Calculated properties

Calculations on BeCd₄Zn₃O₈ (beryllium cadmium zinc oxide) (space group Pm, no. 6) with LDA yield an average first-shell bond length around the O site of 2.007 Å.